{"formula": "single fluorine atom on the (10-10) face of ruthenium", "xc": "RPBE", "remark": "the same calculation in r2SCAN+rVV10 missed its lab check on barriers; the slab's magnetism may be an artefact", "hopping diffusion barrier in the second easiest direction [eV]": 0.602}